the gas-phase ion-pair formation e⁻ + AlH(SH) → Al(SH)⁺ + H⁻ + e⁻ / CCSD(T)//ωB97X-D3(BJ) (remark: not checked against measurements) / 0 K thermochemical threshold energy 9.63 eV
model native oxide of Mo: a-MoO3, 4.1 OH nm⁻², trimethoxy(propyl)silane adsorbed, slab cell with a surface area of 1.46 nm² / r2SCAN+rVV10 (remark: not checked against measurements; one patch of a glass that a learned potential made) / molecular E_ads, negative for exothermic adsorption -1.10 eV
intermediate in the aqueous cleavage of the In-Sb bond of In(OH)2(H2O)-SbH2 (a cluster model of InSb) by acid hydrolysis with H3O⁺, 3 further explicit waters, etchant at 1 mol/L, hydrolysis; at this point: with the bond whole and no new group other than water on the metal / ωB97M-V/SMD//B3LYP-D4 / Wiberg bond index (WBI) for the In-Sb bond to the departing group 0.68 / charge of the central In in Knizia's intrinsic atomic orbital scheme 1.43 e / IAO atomic charge on the departing Sb atom 0.62 e
tetragonal P42/nmc Hf0.5Zr0.5O2 with Bi substituting 12.5% of the cation sites and charge-compensating vacancies on 3.12% of the O sites, stress-free, Hf14Zr14Bi4O62 SQS supercell, one configuration / DFT-PBEsol (remark: not checked against measurements; the tetragonal cell is distorted, and is tetragonal only on average) / shortest lattice parameter of the pseudocubic cell 5.112 Å / intermediate edge length of the pseudocubic cell 5.123 Å / maximum pseudocubic lattice parameter 5.206 Å
Ag substitutional at the Pt site of freestanding single-layer 1T-PtSe2 / hybrid DFT (HSE06) (remark: such sites, shapes and spins missed their lab check) / Q_B(Ag) at q = -1 0.40 e / net magnetic moment from spin at q = -2 1 Bohr magnetons / d_NN(Ag–Se), q = -2 2.61 Å / Q_B(Ag) at q = -2 0.40 e
pyrite-type RhSe2 (space group Pa-3), r2SCAN structure / hybrid DFT (HSE06) / v_F (Fermi-surface average) 4.49 ×10⁵ m/s
carbon substituting for silicon with added hydrogen close to the interface of SiO2 with the (0001) and (000-1) faces of 4H-SiC, depth 0.8 Å in the 4H-SiC, SiO2 on Si-face (0001), interface 1 / hybrid DFT (HSE06) (remark: one site in one model; the passivant doesn't stay bonded at the defect; not checked against measurements) / detachment energy of hydrogen as a free atom, with the charge state staying at 0 2.48 eV / BE w.r.t. free H atom (positive = bound, midgap E_F in 4H-SiC) 2.48 eV
gaseous AlMe2(NHtBu), name: (tert-butylamido)dimethylaluminium / ωB97M-V//ωB97X-D3(BJ) / energy change of the cation on relaxation from the neutral geometry -0.55 eV
amorphous Ga-Zn-O with Ga:Zn = 5:1, Ga atom (neighbours O at 1.88, 1.94, 1.97 and 1.98 Å; H at 1.68 Å; nearest metal Ga at 2.81 Å; 1.68 Å from the defect) at interstitial H (charge -1; as H on metal; nearest metals Ga at 1.7 Å, Ga at 2.0 Å, Ga at 2.5 Å, Zn at 2.9 Å and Ga at 3.1 Å) / DFT (r2SCAN) (remark: not checked against measurements; a learned potential made the glass; usually not the lowest form at this charge; without the cell's charged background, about 0.2 eV higher per unit of positive charge; with the core hole its sign may differ) / Ga 1s binding energy shift in the initial-state approximation, relative to the Ga mean in the pristine film -0.11 eV / Ga 1s BE shift (initial state only, same atom, defective minus pristine) -0.40 eV
alpha-Al2O3 (space group R-3c), Zr on Al's site, charge -1, spin 1, about C3 symmetry, nucleus: O with 3 Al at 1.81 to 1.97 Å and 1 Zr at 2.23 Å, 2.23 Å from the atom with the most spin, mean of 3 alike / hybrid DFT (HSE06) / ¹⁷O A_iso -1.76 MHz / anisotropic ¹⁷O hyperfine coupling constant b (A∥ = a + 2b) -1.04 MHz / ¹⁷O quadrupolar coupling constant C_Q 2.87 MHz / EFG asymmetry parameter η 0.66 / Voronoi spin population of the atom 0.048 electrons / N_p↑ − N_p↓ in the atom's PAW sphere 0.004 electrons
reaction of H2O2 with Si(OH)3–OSiH3 (model compound for SiO2) in water that cleaves the Si–O linkage but not the reagent's O–O bond, 3 additional explicit H₂O, etchant at 1 mol L⁻¹, associative reaction path / ωB97M-V/SMD//B3LYP-D4 (remark: this method missed its lab check) / Gibbs free energy of the reactant complex relative to the separated reactants at 25 °C 20.3 kJ mol⁻¹ / free energy ΔG of the reaction intermediate referenced to infinitely separated reactants (adduct, 25 °C) 78.9 kJ mol⁻¹ / G(TS2) − G(separated reactants) for Si–O bond breaking with H transfer at 25 °C 89.8 kJ mol⁻¹ / ΔG(separated reactants → product complex) at 25 °C 46.7 kJ mol⁻¹
bare Mo(110), reaction C4H10N* → C4H8 + NH2* at a full inhibitor layer of butylamine (bound by BuNH2 → C4H10N* + ½ H2; 5.9 per nm²), 1.54 nm² cell / rev-vdW-DF2//r2SCAN+rVV10 (remark: r2SCAN+rVV10 missed its lab check on layers' densities and losses) / reaction energy with products adsorbed 0.83 eV / reaction energy to the separated products 1.44 eV / byproduct desorption energy, E_des 0.61 eV
Cu (copper) (space group Fm-3m), Ag solute atom at the (111) surface, surface: unreconstructed (557), step type: A, terrace width: 12.4 Å, step length per Ag: 7.6 Å, substitution site: mid-terrace Cu (top layer) / DFT-PBEsol / height h above the ideal (unrelaxed) terrace 0.23 Å / shortest silver-copper distance 2.58 Å
amorphous In-Zn-O with In:Zn = 1:2, Zn atom (bonded to 4 O; 3.82 Å from the defect) at interstitial H (charge -1; as a hydroxyl; nearest metals Zn at 2.3 Å, Zn at 2.4 Å, Zn at 2.5 Å, In at 2.8 Å and Zn at 3.0 Å) / DFT (r2SCAN) (remark: such values missed their lab check; a learned potential made the glass; metals trap two of the electrons, and in HSE06 such forms are almost never as stable as charge +1) / ⁶⁷Zn quadrupolar coupling constant C_Q -11.3 MHz / EFG asymmetry parameter η 0.60
zinc-blende AlAs (space group F-43m), interstitial Ru / r2SCAN with HSE06 band edges (remark: a lower state may be missing; such peaks were too low in GaN) / vertical emission energy for radiative electron capture by the +1 state 0.83 eV
Al(CH3)Cl2* → Al(CH3)Cl* + Cl* on the Al-terminated θ-CuAl2(001) surface / harmonic transition-state theory on rev-vdW-DF2 (remark: this method missed its lab check on barriers) / log10 of the forward rate constant in s⁻¹ at 200 °C 9.9 / log10 of the forward rate constant in s⁻¹ at 300 °C 10.4 / log10 of the forward rate constant in s⁻¹ at 400 °C 10.8 / common logarithm of the rate constant of the back reaction in s⁻¹ per site, at 300 °C and unit coverages 10.8 / log10 of the reaction probability per gas-surface collision at 300 °C 0.0